Simulation summary

ScBSe3 (space group I-4m2, #119) by LDA → bulk modulus 90 GPa
ordered AlAs0.75P0.25 (space group P-43m, #215) by PBEsol → bulk modulus 76 GPa
Al4B4AsP5Sb2 (space group P1, #1) by SevenNet-0 (machine-learned potential) → bulk modulus 88 GPa
SiC7 (space group P-43m) by GFN1-xTB (tight binding) → bulk modulus 393 GPa
ordered Si0.5Ge0.4Sn0.1 (space group Imm2, #44) by PET-OMAD-S (machine-learned potential) → bulk modulus 72 GPa
Sb4Se3Te3 (space group C2/m) by PBEsol → bulk modulus 34 GPa
In5N2As3 (space group R3m, #160) by PET-OMAD-S (machine-learned potential) → bulk modulus 70 GPa
Ga2AsBi (space group P3m1, #156) by PBE → bulk modulus 45 GPa